{"formula": "amorphous InGaZnO₄", "case": "O atom (bonded to 3 Ga; to 1 In and 2 Ga without the defect; 3.19 Å from the defect) at interstitial H (charge -1; as a hydroxyl; nearest metals Zn at 2.4 Å, In at 2.6 Å, In at 2.6 Å, Zn at 2.8 Å and In at 3.2 Å)", "xc": "DFT (r2SCAN)", "remark": "not checked against measurements; a learned potential made the glass; it may ionize in a larger cell; metals trap two of the electrons, and in HSE06 such forms are almost never as stable as charge +1; includes a lasting rearrangement of the glass; without the cell's charged background, about 0.2 eV higher per unit of positive charge; with the core hole its sign may differ", "initial-state O 1s binding-energy shift (relative to its element's mean in the defect-free film) [eV]": -0.19, "initial-state O 1s binding-energy shift (relative to the same atom without the defect) [eV]": -0.62}